PdS6Cl2 (space group Cmce)
functional: hybrid DFT (HSE06)
calculated band gap: 1.81 eV